Computed values

DFT (r2SCAN) predicts that BaRhCuSb2 (P4/nmm) has an occupation n_5s per Sb atom of 1.7, an occupied Sb 5s band center relative to the Fermi level of -9.58 eV, an occupation n_5p per Sb atom of 3.8 and an occupied Sb 5p band center relative to the Fermi level of -3.04 eV.
DFT (r2SCAN) gives SrBe2As2 (P-3m1) a formation energy of -0.7 eV/atom.
r²SCAN+rVV10 gives La$_8$Ge$_3$Te$_4$S (R$\bar{3}$m) an occupation n_4p per Ge atom of 3.0, an occupied Ge 4p band center relative to the Fermi level of -1.36 eV, an occupation n_5s per Te atom of 1.6, an occupied Te 5s band center relative to the Fermi level of -11.77 eV, an occupation n_5p per Te atom of 4.4 and an occupied Te 5p band center relative to the Fermi level of -3.49 eV.
DFT (r2SCAN) predicts that AuPt$_4$La (F$\bar{4}$3m) has an ε$_2$ at 0.5 eV excluding the intraband (Drude) term of 37, an ε$_2$ at 0.75 eV excluding the intraband (Drude) term of 31, an ε$_2$ at 1 eV excluding the intraband (Drude) term of 35, an ε$_2$ at 1.25 eV excluding the intraband (Drude) term of 28, an ε$_2$ at 1.5 eV excluding the intraband (Drude) term of 21 and an ε$_2$ at 2 eV excluding the intraband (Drude) term of 16.
DFT (r2SCAN) gives 99Ru Mössbauer spectroscopy of RuMn$_3$Ti$_2$ (P6$_3$/mmc) a δ(Ru) relative to metallic Ru of 0.22 mm/s, an electric quadrupole interaction parameter eQV_zz for ruthenium of -0.24 mm/s, a principal component of the electric field gradient at the ruthenium site of -3.13 ×10²¹ V/m² and a Ru-site field-gradient asymmetry parameter of 0.17.
DFT (r2SCAN) gives Sn$_4$RhNi (P4/mmm) an ε$_2$ at 3 eV excluding the intraband (Drude) term of 13 and an ε$_2$ at 5 eV excluding the intraband (Drude) term of 12.
DFT (r2SCAN) gives Ba2ZrTiN4 (P4mm) a B/G of 2.36, a longitudinal wave speed c$_L$ of 5.44 km/s, a transverse wave speed c$_T$ of 2.83 km/s, a Debye velocity of 3.17 km/s, a Debye temperature T$_D$ of 366 K and a minimum phonon thermal conductivity of 0.93 W/m·K.
DFT (r2SCAN) predicts that CuSr$_2$O$_2$Cl$_2$ (I4/mmm) has an ab-plane effective electron mass of 0.74 mₑ.
hybrid DFT (HSE06) gives BeLuNaSe$_3$ (Cmcm) a calculated smallest direct gap of 3.06 eV, a calculated fundamental gap including spin–orbit effects of 2.85 eV and a calculated smallest same-k valence-to-conduction gap with SOC of 2.92 eV.
DFT (r2SCAN) gives Nd$_6$N$_3$S$_4$Cl (Pnma) (remark: 4f levels left out) a distance to the convex hull of 59 meV atom⁻¹ and a theoretical density of 5.64 g cm⁻³.
hybrid DFT (HSE06) gives PtCo$_4$Fe (P6/mmm) a calculated bandgap energy of 0.0 eV.
r²SCAN+rVV10 predicts that RbCsSiSe$_3$ (C2/m) has a minimum silicon–selenium bond distance d$_{min}$ of 2.22 angstrom, a minimum rubidium–selenium bond distance d$_{min}$ of 3.42 angstrom and a minimum cesium–selenium bond distance d$_{min}$ of 3.52 angstrom.
r²SCAN+U predicts that CuMnP$_2$O$_8$ (P1) has a formation energy of -2.0 eV/atom.
DFT (r2SCAN) gives Zr2CrCo3 (R-3m) a size of the Cr NMR quadrupolar coupling C$_Q$ of 11.1 MHz, a highest Cr NQR frequency of 5.53 MHz, a principal component of the electric field gradient at the cobalt site of -5.84 ×10²¹ V/m², a Co-site field-gradient asymmetry parameter of 0.06, a size of the Co NMR quadrupolar coupling C$_Q$ of 59.3 MHz and a highest Co NQR frequency of 12.7 MHz.
DFT (r2SCAN) gives AgCoLi$_2$H$_6$ (P$\bar{3}$m1) a size of the H NMR quadrupolar coupling C$_Q$ of 0.067 MHz and a highest H NQR frequency of 0.055 MHz.
DFT (r2SCAN) predicts that SnMgDy (I4/mmm) has an atomic volume of 25 Å³/atom.
r²SCAN+rVV10 predicts that K2CaCdP2 (Ibam) has a minimum cadmium–phosphorus bond distance d$_{min}$ of 2.73 angstrom, a minimum calcium–phosphorus bond distance d$_{min}$ of 2.83 angstrom and a minimum potassium–phosphorus bond distance d$_{min}$ of 3.29 angstrom.
DFT (r2SCAN) predicts that NiCo (P$\bar{6}$m2) has a Fermi-level DOS projected onto Co 3d orbitals (per eV per Co atom) of 0.82 and a Fermi-level DOS projected onto Ni 3d orbitals (per eV per Ni atom) of 0.85.
r²SCAN+rVV10 gives TcK$_2$I$_4$Cl$_2$ (C2/m) an electron effective mass m$_n$* (density of states) of 7.0 mₑ, a conduction-band effective DOS at 300 K of 4.7e+20 cm^-3, an energy offset of the next same-spin conduction band of 0.05 eV, a m$_h$ of 0.85 mₑ, a m*$_{DOS}$,h of 1.3 mₑ and a VB effective density of states at 300 K of 3.6e+19 cm^-3.
DFT (r2SCAN) gives Sn$_3$Ni$_4$MgSr$_2$ (P$\bar{4}$m2) a minimum nickel–tin bond distance d$_{min}$ of 2.55 angstrom, a minimum magnesium–nickel bond distance d$_{min}$ of 2.61 angstrom and a minimum strontium–nickel bond distance d$_{min}$ of 3.34 angstrom.
DFT (r2SCAN) predicts that Ti3Ge2 (P4/mbm) has a plasma energy ħω_p of 2.22 eV, a √⟨v_F²⟩ of 2.16 ×10⁵ m/s, a resistivity–mean free path product (ρλ) of 23.3 ×10⁻¹⁶ Ω m², an ω$_p$,min of 2.09 eV, a largest intraband plasma frequency of 2.28 eV and a figure of merit ρλ along the optimal transport axis of 22.5 ×10⁻¹⁶ Ω m².
r²SCAN+rVV10 gives rocksalt CsI an occupation n_5p per Cs atom of 6.0, a centre of gravity of the occupied Cs 5p states with respect to the top of the valence band of -6.81 eV, an occupation n_5p per I atom of 5.8 and a centre of gravity of the occupied I 5p states with respect to the top of the valence band of -0.32 eV.
hybrid DFT (HSE06) predicts that VAlF$_5$ (Immm) has a calculated smallest direct gap of 4.45 eV.
r²SCAN+rVV10 predicts that Sr$_6$AsP$_3$ (P2$_1$/c) has an elastic constant C$_{46}$ of 3.4 GPa.